| Crystal | Space group | Theory | Remark | Energy of mixing from PbO2 and SnO2 in the Pnma structure [meV/atom] |
|---|---|---|---|---|
| SnPb3O8 | Pm, monoclinic | MS0 | doubtful: it includes the strain energy of another functional's geometry | 12.62 |